First-principles data

Crystal	Symmetry	System	Method	Result	experiment
GeNbSi₃W	#38	-	GGA-PBE	N(E) within ~0.2 eV of EF 0.262 states/eV per atom	-
Fe3GaC	Pm-3m	-	r²SCAN	N(E) within ~0.2 eV of EF 0.811 states/eV per atom; spin polarization near EF -48.48 %; largest single-site spin moment (m_max) 2.012 Bohr magnetons	-
Ru₃Si₂	#187	-	LDA (VWN)	N(E) within ~0.2 eV of EF 1.020 states/eV per atom	-
WTeSe6	-	sheet	GGA-PBE	N(E) within ~0.2 eV of EF 0.606 states/eV per atom	-
Cr₆IrN₂Ru	#123	-	r2SCAN+rVV10	N(E) within ~0.2 eV of EF 1.212 states/eV per atom	-
Hf5Nb3	Pm	-	LDA	N(E) within ~0.2 eV of EF 1.152 states/eV per atom	-
TiGeSi	F222	-	r²SCAN	N(E) within ~0.2 eV of EF 0.337 states/eV per atom	-
face-centered cubic Rh	-	-	LAK	N(E) within ~0.2 eV of EF 1.371 states/eV per atom; average Fermi velocity 5.863 10⁵ m/s; G_VRH 134.8 GPa; E_Hill 336.3 GPa; elastic tensor component C11 359.3 GPa; elastic tensor component C12 153.8 GPa	shear modulus 147.1 GPa (fcc), Young's modulus 386 GPa (293 K, 99% purity), C11 413 GPa (single crystal), C12 194 GPa (single crystal)
AsBrHg₂	#166	on the lattice of Hg2PBr	GGA-PBE	N(E) within ~0.2 eV of EF 0.345 states/eV per atom; average Fermi velocity 6.557 10⁵ m/s	-
Al₂NbNi	#119	+3% biaxial strain in the (001) plane, other dimensions held	GGA-PBE	N(E) within ~0.2 eV of EF 0.874 states/eV per atom; strain energy Es 25.32 meV per atom; mean in-plane stress (negative in compression) 8.457 GPa	-
AuCr₂FeO₄	#12	-	r²SCAN	N(E) within ~0.2 eV of EF 0.281 states/eV per atom; spin polarization near EF 37.34 %; largest single-site spin moment (m_max) 3.177 Bohr magnetons	-
Fe₃Mn₃N₂Sn₂	#115	+1.6% biaxial strain in the (100) plane	GGA-PBE	N(E) within ~0.2 eV of EF 0.827 states/eV per atom; spin polarization near EF -11.07 %; largest single-site spin moment (m_max) 2.458 Bohr magnetons; strain energy Es 3.902 meV per atom; mean in-plane stress (negative in compression) 3.596 GPa	-